First-principles data

With DFT-r2SCAN, we obtain for SmCrS3 (100) in No. 62 (outermost layer S, subsurface Sm) (remark: 4f levels left out) a mean tensile surface stress (τ_11 + τ_22)/2 of 1.2 N/m.